Simulation summary

Compound	Space group	System	Method	Remark	Energy of formation [eV]
Sn<sub>3</sub>GeSi<sub>2</sub>	P3m1, no. 156	neutral antisite Ge on the Si sublattice (Ge<sub>Si</sub>) (next to 4 Sn), 24-atom supercell, referenced to the pure elements	PBE	doubtful	-0.2